First-principles data

derived from HSE06, and from the study of a defect (r²SCAN, against HSE06's band edges) gives the point defect Fe_Al in orthorhombic Al2Sr2S5 (Cmcm) an absolute energy offset of the iron acceptor level from the closer of the valence and conduction band edges of 1.71 eV.